Formula, Space group, Case, Method, Ionization potential [eV]
BaBiS2F (101) surface, #129, 11.8 Å thin film, DFT-HSE06, 4.57
CaAuBiSe3 (010) surface, #11, 8.1 Å thin film, DFT-PBEsol, 5.02